compound  symmetry  theory  computed smallest direct band-gap energy E_g,dir [eV]
ZnGaAlSe4  I-4  r2SCAN meta-GGA  2.06